At the LDA on r²SCAN+rVV10 geometries level, a polar Pca2_1 Hf0.5Zr0.5O2(001) slab between the N faces of two TiN(111) electrodes shorted together (8 cation planes thick, ordered alloy, rock-salt TiN strained to fit the film, abrupt single-domain model, polarization counted from cubic fluorite, with 1/2 O removed for each outermost cation at its top interface, polarized away from the top interface) (remark: not checked against measurements; an electrode reconstructed in the reference capacitor; includes any change in the interface's reconstruction) shows an energy of the oxygen-poor interface relative to the stoichiometric one (uncorrected, chemical potential set by O2 at 0 K) of 1.45 eV per O removed.
At the LDA on r²SCAN+rVV10 geometries level, a ferroelectric Pca2_1 HfO2(111) film sandwiched between Ru(0001) electrodes under short-circuit conditions (6 cation planes thick, hcp Ru strained to fit the film, abrupt single-domain model, polarization counted from cubic fluorite, with 1/2 O removed for each outermost cation at its top interface, polarized toward the top interface) (remark: not checked against measurements; includes any change in the interface's reconstruction) shows an energy of the oxygen-poor interface relative to the stoichiometric one (uncorrected, chemical potential set by O2 at 0 K) of 4.00 eV per O removed.